Compound & Symmetry & Functional & Remark & ΔEf [eV per atom] \\
\hline
Rb3LaI6 & C2/m & SevenNet-0 (machine-learned potential) & - & -1.66 \\
SrZnSb & P63/mmc & PBEsol+SOC & doubtful: it includes the strain energy of another functional's geometry & -0.57 \\
Cd2GeSiN4 & I-4 & GGA-PBEsol & - & -0.36 \\
BaFe2Se4 & I4/m, no. 87 & r²SCAN & not the ground state & -0.88 \\
Mo3AsP2 & R32, no. 155 & PET-OMAD-S (machine-learned potential) & - & -0.58 \\
ScSnN & P-6m2 & GGA-PBEsol & - & -0.85 \\
AlB2N3 & Imm2, no. 44 & RPA@r2SCAN & - & -1.15 \\
CrRh3 & Pm-3m, no. 221 & rSCAN & - & -0.14 \\